First-principles data

| formula | space group | case | theory | E$_{surf}$ [J m⁻²] |
|---|---|---|---|---|
| Rb$_2$Pd$_3$Se$_4$ | Fddd | (0 1 0)-oriented surface, 11.1 Å film | GGA-PBEsol | 0.8 |